Computed values

1. SnSe3 [P21/m]: G0W0 from r²SCAN bandgap calculated with G0W0 0.36 eV